First-principles data

Crystal, Symmetry, Case, Method, Remark, Conduction-band effective mass [m0], measured
MoSe2 (molybdenum selenide), P-6m2, -, PBEsol, -, 0.59, MoSe2 (P63/mmc): electron mass 0.8 m_e (monolayer)
AgSbS16F6, C2/c, at 1 GPa, LDA, -, 2.97, -
Sn2BiScSe2S3, Cm, "(001) in-plane biaxial strain of +3.6%, no out-of-plane cell relaxation", OFR2, -, 0.27, -
YAlCO, R-3m, "ε_[11-20] = -0.8%, uniaxial", MS0, doubtful, 0.40, -